Crystal; System; Functional; Remark; Result
amorphous oxide with a metal composition of In:Ga:Zn = 2:1:2; "Zn atom (bonded to 4 O; 2.13 Å from the defect) at an O vacancy (charge +2; the missing O was bonded to 2 Ga and 1 Zn; nearest metals Zn at 2.1 Å, Ga at 2.3 Å, Ga at 2.8 Å, Zn at 3.1 Å and In at 3.1 Å)"; r²SCAN; "not checked against measurements; a learned potential made the glass; without the cell's charged background, about 0.2 eV higher per unit of positive charge; with the core hole its sign may differ"; "Zn 1s BE shift (initial state only) vs. mean Zn BE of the defect-free film 0.41 eV; initial-state ΔBE(Zn 1s) vs. the same atom without the defect 0.07 eV"
amorphous Ga-Zn oxide (Ga:Zn = 1:1); "Zn atom (bonded to 4 O; 3.09 Å from the defect) at an O vacancy holding two H (charge 0; as two H on metals; the missing O was bonded to 2 Ga and 2 Zn; nearest metals Ga at 1.9 Å, Zn at 2.3 Å, Zn at 2.7 Å, Zn at 3.0 Å and Ga at 3.0 Å)"; r²SCAN; "not checked against measurements; a learned potential made the glass; with the core hole its sign may differ"; "Zn 1s BE shift (initial state only) vs. mean Zn BE of the defect-free film 0.10 eV; initial-state ΔBE(Zn 1s) vs. the same atom without the defect -0.01 eV"
amorphous oxide with a metal composition of In:Ga:Zn = 3:1:2; "Zn atom (bonded to 4 O; 2.32 Å from the defect) at an O vacancy (charge 0; the missing O was bonded to 1 In and 3 Zn; nearest metals In at 1.7 Å, Zn at 2.0 Å, Zn at 2.3 Å, Zn at 2.5 Å and Zn at 3.4 Å)"; r²SCAN; "not checked against measurements; a learned potential made the glass; it may ionize in a larger cell; with the core hole its sign may differ"; "Zn 1s BE shift (initial state only) vs. mean Zn BE of the defect-free film 0.61 eV; initial-state ΔBE(Zn 1s) vs. the same atom without the defect 0.70 eV"
InGaZnO4 in the amorphous phase; "Zn atom (bonded to 4 O; 2.56 Å from the defect) at interstitial H (charge +1; as a hydroxyl; nearest metals Zn at 2.3 Å, Zn at 2.6 Å, Zn at 2.6 Å, Zn at 2.7 Å and Ga at 2.8 Å)"; r²SCAN; "not checked against measurements; a learned potential made the glass; without the cell's charged background, about 0.2 eV higher per unit of positive charge; with the core hole its sign may differ"; "Zn 1s BE shift (initial state only) vs. mean Zn BE of the defect-free film -0.02 eV; initial-state ΔBE(Zn 1s) vs. the same atom without the defect -0.03 eV"
amorphous oxide with a metal composition of In:Ga:Zn = 1:1:4; "Zn atom (bonded to 5 O; to 4 O without the defect; 3.88 Å from the defect) at interstitial H (charge -1; as H on metal; nearest metals Zn at 1.6 Å, Zn at 1.9 Å, Zn at 2.6 Å, Zn at 2.8 Å and Zn at 2.9 Å)"; r²SCAN; "not checked against measurements; a learned potential made the glass; usually not the lowest form at this charge; includes a lasting rearrangement of the glass; without the cell's charged background, about 0.2 eV higher per unit of positive charge; with the core hole its sign may differ"; "Zn 1s BE shift (initial state only) vs. mean Zn BE of the defect-free film -0.37 eV; initial-state ΔBE(Zn 1s) vs. the same atom without the defect -0.16 eV"
amorphous Ga-Zn mixed oxide with a molar Ga-to-Zn ratio of 1:2; "Zn atom (bonded to 4 O; 3.41 Å from the defect) at an O vacancy holding two H (charge 0; as two H on metals; the missing O was bonded to 1 Ga and 3 Zn; nearest metals Zn at 1.6 Å, Ga at 1.9 Å, Zn at 1.9 Å, Zn at 3.0 Å and Zn at 3.2 Å)"; r²SCAN; "not checked against measurements; a learned potential made the glass; with the core hole its sign may differ"; "Zn 1s BE shift (initial state only) vs. mean Zn BE of the defect-free film 0.09 eV; initial-state ΔBE(Zn 1s) vs. the same atom without the defect -0.06 eV"
amorphous In-Zn oxide (In:Zn = 1:5); "Zn atom (bonded to 4 O; 3.31 Å from the defect) at an O vacancy (charge 0; the missing O was bonded to 1 In and 4 Zn; nearest metals Zn at 1.7 Å, Zn at 1.7 Å, In at 2.3 Å, Zn at 2.3 Å and Zn at 2.4 Å)"; r²SCAN; "not checked against measurements; a learned potential made the glass; it may ionize in a larger cell; with the core hole its sign may differ"; "Zn 1s BE shift (initial state only) vs. mean Zn BE of the defect-free film 0.28 eV; initial-state ΔBE(Zn 1s) vs. the same atom without the defect -0.05 eV"
amorphous In-Ga-Zn oxide (In:Ga:Zn = 1:3:6); "Zn atom (bonded to 4 O; 2.73 Å from the defect) at interstitial H (charge +1; as a hydroxyl; nearest metals Ga at 2.4 Å, In at 2.6 Å, In at 2.6 Å, Zn at 2.7 Å and Zn at 2.9 Å)"; r²SCAN; "not checked against measurements; a learned potential made the glass; without the cell's charged background, about 0.2 eV higher per unit of positive charge; with the core hole its sign may differ"; "Zn 1s BE shift (initial state only) vs. mean Zn BE of the defect-free film 0.41 eV; initial-state ΔBE(Zn 1s) vs. the same atom without the defect 0.37 eV"
amorphous In-Zn mixed oxide with a molar In-to-Zn ratio of 1:2; "Zn atom (bonded to 3 O; to 4 O without the defect; 1.67 Å from the defect) at an O vacancy (charge 0; the missing O was bonded to 2 In and 2 Zn; nearest metals Zn at 1.7 Å, In at 1.8 Å, In at 2.1 Å, Zn at 2.9 Å and Zn at 3.5 Å)"; r²SCAN; "not checked against measurements; a learned potential made the glass; it may ionize in a larger cell; with the core hole its sign may differ"; "Zn 1s BE shift (initial state only) vs. mean Zn BE of the defect-free film 0.57 eV; initial-state ΔBE(Zn 1s) vs. the same atom without the defect 0.61 eV"
amorphous oxide with a metal composition of In:Ga:Zn = 2:2:1; "Zn atom (neighbours O at 1.91, 1.93, 1.98 and 2.08 Å; nearest metal Zn at 2.87 Å), melt-quench model no. 1, without defects"; r²SCAN; "not checked against measurements; a learned potential made the glass"; Zn 1s BE shift (initial state only) vs. mean Zn BE of the defect-free film 0.21 eV
amorphous oxide with a metal composition of In:Ga:Zn = 2:1:1; "Zn atom (bonded to 4 O; 3.67 Å from the defect) at interstitial H (charge +1; as a hydroxyl; nearest metals In at 2.6 Å, In at 2.8 Å, Ga at 2.8 Å, In at 2.9 Å and Ga at 3.1 Å)"; r²SCAN; "not checked against measurements; a learned potential made the glass; without the cell's charged background, about 0.2 eV higher per unit of positive charge; with the core hole its sign may differ"; "Zn 1s BE shift (initial state only) vs. mean Zn BE of the defect-free film 0.27 eV; initial-state ΔBE(Zn 1s) vs. the same atom without the defect 0.03 eV"
amorphous Ga-Zn oxide (Ga:Zn = 5:1); "Zn atom (neighbours O at 1.92, 1.94, 2.03 and 2.08 Å; nearest metal Ga at 3.07 Å), defect-free, quenched sample 2"; r²SCAN; "not checked against measurements; a learned potential made the glass"; Zn 1s BE shift (initial state only) vs. mean Zn BE of the defect-free film -0.14 eV
amorphous In-Zn mixed oxide with a molar In-to-Zn ratio of 1:1; "Zn atom (bonded to 4 O; to 5 O without the defect; 2.53 Å from the defect) at an O vacancy (charge +2; the missing O was bonded to 3 In and 2 Zn; nearest metals In at 2.0 Å, In at 2.4 Å, Zn at 2.5 Å, Zn at 2.7 Å and In at 2.7 Å)"; r²SCAN; "not checked against measurements; a learned potential made the glass; without the cell's charged background, about 0.2 eV higher per unit of positive charge; with the core hole its sign may differ"; "Zn 1s BE shift (initial state only) vs. mean Zn BE of the defect-free film -0.33 eV; initial-state ΔBE(Zn 1s) vs. the same atom without the defect -0.17 eV"
amorphous oxide with a metal composition of In:Ga:Zn = 4:1:1; "Zn atom (bonded to 5 O; to 4 O without the defect; 2.74 Å from the defect) at interstitial H (charge -1; as a hydroxyl; nearest metals Zn at 2.3 Å, Ga at 2.5 Å, In at 2.5 Å, Zn at 2.7 Å and Ga at 2.8 Å)"; r²SCAN; "not checked against measurements; a learned potential made the glass; it may ionize in a larger cell; metals trap two of the electrons, and in HSE06 such forms are almost never as stable as charge +1; without the cell's charged background, about 0.2 eV higher per unit of positive charge; with the core hole its sign may differ"; "Zn 1s BE shift (initial state only) vs. mean Zn BE of the defect-free film -0.06 eV; initial-state ΔBE(Zn 1s) vs. the same atom without the defect -0.23 eV"
amorphous In-Ga-Zn oxide (In:Ga:Zn = 5:1:6); "Zn atom (bonded to 4 O; 3.33 Å from the defect) at an O vacancy (charge 0; the missing O was bonded to 3 In; nearest metals In at 1.3 Å, In at 2.2 Å, In at 3.0 Å, Zn at 3.3 Å and In at 3.3 Å)"; r²SCAN; "not checked against measurements; a learned potential made the glass; includes a lasting rearrangement of the glass; with the core hole its sign may differ"; "Zn 1s BE shift (initial state only) vs. mean Zn BE of the defect-free film 0.17 eV; initial-state ΔBE(Zn 1s) vs. the same atom without the defect 0.00 eV"
amorphous In-Zn mixed oxide with a molar In-to-Zn ratio of 5:1; "Zn atom (neighbours O at 1.84, 1.88 and 1.97 Å; nearest metal In at 3.20 Å; 3.71 Å from the defect) at interstitial H (charge +1; as a hydroxyl; nearest metals In at 2.4 Å, In at 2.5 Å, In at 2.6 Å, In at 2.8 Å and In at 3.3 Å)"; r²SCAN; "not checked against measurements; a learned potential made the glass; without the cell's charged background, about 0.2 eV higher per unit of positive charge; with the core hole its sign may differ"; "Zn 1s BE shift (initial state only) vs. mean Zn BE of the defect-free film 0.31 eV; initial-state ΔBE(Zn 1s) vs. the same atom without the defect 0.64 eV"
amorphous oxide with a metal composition of In:Ga:Zn = 3:2:1; "Zn atom (bonded to 5 O; 2.69 Å from the defect) at interstitial H (charge +1; as a hydroxyl; nearest metals In at 2.4 Å, In at 2.6 Å, Ga at 2.6 Å, Ga at 2.6 Å and Zn at 2.7 Å)"; r²SCAN; "not checked against measurements; a learned potential made the glass; without the cell's charged background, about 0.2 eV higher per unit of positive charge; with the core hole its sign may differ"; "Zn 1s BE shift (initial state only) vs. mean Zn BE of the defect-free film -0.17 eV; initial-state ΔBE(Zn 1s) vs. the same atom without the defect 0.19 eV"
amorphous oxide with a metal composition of In:Ga:Zn = 5:1:3; "Zn atom (bonded to 4 O; 2.38 Å from the defect) at interstitial H (charge -1; as H on metal; nearest metals In at 2.0 Å, In at 2.0 Å, Zn at 2.4 Å, Zn at 2.8 Å and In at 3.6 Å)"; r²SCAN; "not checked against measurements; a learned potential made the glass; usually not the lowest form at this charge; without the cell's charged background, about 0.2 eV higher per unit of positive charge; with the core hole its sign may differ"; "Zn 1s BE shift (initial state only) vs. mean Zn BE of the defect-free film -0.22 eV; initial-state ΔBE(Zn 1s) vs. the same atom without the defect 0.17 eV"
amorphous oxide with a metal composition of In:Ga:Zn = 1:1:2; "Zn atom (bonded to 4 O; 3.86 Å from the defect) at an O vacancy holding two H (charge +2; as one H on metal and a hydroxyl; the missing O was bonded to 1 In and 3 Zn; nearest metals Zn at 2.0 Å, Zn at 2.0 Å, In at 2.1 Å, Zn at 2.4 Å and Zn at 3.6 Å)"; r²SCAN; "not checked against measurements; a learned potential made the glass; without the cell's charged background, about 0.2 eV higher per unit of positive charge; with the core hole its sign may differ"; "Zn 1s BE shift (initial state only) vs. mean Zn BE of the defect-free film 0.63 eV; initial-state ΔBE(Zn 1s) vs. the same atom without the defect 0.30 eV"
amorphous In-Ga-Zn oxide (In:Ga:Zn = 1:3:2); "Zn atom (bonded to 4 O; 3.62 Å from the defect) at an O vacancy holding one H (charge +1; as H on metal; the missing O was bonded to 1 Ga and 3 Zn; nearest metals Ga at 1.7 Å, Zn at 2.1 Å, Zn at 2.1 Å, Zn at 2.3 Å and Ga at 3.0 Å)"; r²SCAN; "not checked against measurements; a learned potential made the glass; without the cell's charged background, about 0.2 eV higher per unit of positive charge; with the core hole its sign may differ"; "Zn 1s BE shift (initial state only) vs. mean Zn BE of the defect-free film 0.57 eV; initial-state ΔBE(Zn 1s) vs. the same atom without the defect 0.03 eV"
amorphous oxide with a metal composition of In:Ga:Zn = 2:1:3; "Zn atom (bonded to 6 O; 2.50 Å from the defect) at interstitial H (charge -1; as a hydroxyl; nearest metals Zn at 2.5 Å, Zn at 2.5 Å, Zn at 2.6 Å, In at 2.7 Å and In at 2.7 Å)"; r²SCAN; "not checked against measurements; a learned potential made the glass; metals trap two of the electrons, and in HSE06 such forms are almost never as stable as charge +1; includes a lasting rearrangement of the glass; without the cell's charged background, about 0.2 eV higher per unit of positive charge; with the core hole its sign may differ"; "Zn 1s BE shift (initial state only) vs. mean Zn BE of the defect-free film -0.84 eV; initial-state ΔBE(Zn 1s) vs. the same atom without the defect -0.37 eV"